Calculated properties

1. surface-hydroxylated m-HfO2(-111) (2.3 OH_t and 2.3 OH_br per nm²), Hf atom (in C5H5Hf; bonded to 5 C, and to 3 O of the surface) of the adsorbed product of the step O-H* + (O)2Hf(C5H5)(NMe2)* → (O)3Hf(C5H5)* + HNMe2 (earlier: HfCp(NMe2)3 binds at O-H and loses NMe2 as HNMe2, then the grafted group loses NMe2 as HNMe2 to another O-H), surface coverage 0.76 nm⁻²: r2SCAN+rVV10 (remark: the product may have lower forms) minimum Hf–C bond length 2.51 Å, distance from Hf to its farthest bonded C neighbor 2.56 Å, shortest Hf–O bond length to the surface 1.89 Å, longest Hf–O bond length to the surface 2.03 Å, Δz above the uppermost heavy atom of the adsorbate-free surface 0.5 Å